DFT results

SrNdCrO₄ [I4mm, no. 107] / r2SCAN+U (remark: 4f moments left out) / magnetization M 0.00 μ_B/atom
K₃LiIrO₄ [C2/c, no. 15] / DFT-r2SCAN / cell volume per atom 16.3 Å³/atom
BaMn₂O₂(AsO₄) [I4mm, no. 107] / DFT-r2SCAN / crystallographic density Dx 5.80 g/cc / signed distance to the hull of all other phases (positive above) 206 meV/atom / cohesion energy 4.84 eV/atom / density of states at the Fermi level 0.07 per eV per atom
Mg₅Se₄I₂ [P-3m1, no. 164] / DFT-HSE06 / computed minimum vertical gap between the valence and conduction bands 3.45 eV